Calculated properties

DFT (PBEsol) predicts that orthorhombic VPd2Zn in Fmmm has a mean density of states in a window of roughly ±0.4 eV centred on E_F of 0.859 states/eV per atom, a Voigt–Reuss–Hill shear modulus of 69.86 GPa, a Hill-averaged Young's modulus of 185.4 GPa, a maximum spin magnetic moment on a single atom of 1.532 μ_B, a Hill-averaged Poisson ratio of 0.327 and a longitudinal wave speed c_L in a polycrystal of 5.256 km s⁻¹. PET-OMAD-S (machine-learned potential) gives tetragonal Al2Se5 in I4/m an average volume per atom of 23.5 A^3/atom. evGW0@r2SCAN predicts that AlB3N4 in P-4m2 (+3% uniaxial strain along [110]) has a computed band-gap energy of 4.83 eV. DFT (r2SCAN) gives cubic TiPtCu4 in F-43m (+1.5% shear strain between [110] and [001]) a mean NN distance of 2.500 Å, a minimum first-shell distance around Pt of 2.773 Å and a d_max from Pt to its first coordination shell of 2.945 Å. DFT (PBEsol) predicts that cubic TaCu3 in Pm-3m (on the lattice of VCu3) has a lowest zone-center optical phonon frequency (negative if imaginary) of 128.4 cm-1. PET-MAD-S 1.6 (machine-learned potential) gives trigonal Na2LiRhH6 in P-3m1 a lowest zone-center optical phonon frequency (negative if imaginary) of 130.9 cm-1. DFT (PBEsol) gives tetragonal Ba2MgF6 in I4/mmm (-0.75% biaxial strain in the (001) plane) a strain energy E_s of 0.626 meV/atom and an average in-plane stress (σ_xx + σ_yy)/2 (tensile > 0) of -0.929 GPa. hybrid DFT (HSE06) gives rhombohedral CdB2PbO6 in R-3 a computed band-gap energy of 2.97 eV. WC gives tetragonal CsRbCa2As2 in P4mm a reciprocal of the direction-averaged inverse hole effective mass of 0.869 m0. hybrid DFT (HSE06) gives orthorhombic AlGa2P2Sb in Imm2 an a-axis length of 4.023 Å, a unit-cell edge length b of 4.022 Å, a length of lattice vector c of 17.12 Å, a ρ of 4.198 g/cm3, a mean NN distance of 2.434 Å and an Al–neighbour distance averaged over the 4 closest atoms of 2.502 Å. r2SCAN+D3(BJ)-ATM gives rhombohedral CsIrTe2 in R-3m (+2.25% uniaxial strain along [0001], other dimensions held) a strain energy E_s of 2.929 meV/atom and a tension-positive uniaxial stress of 1.340 GPa. DFT (PBEsol) gives tetragonal Be2SnSiAs4 in I-4 (remark: without LO-TO splitting) a top zone-centre optical mode of 563 cm-1.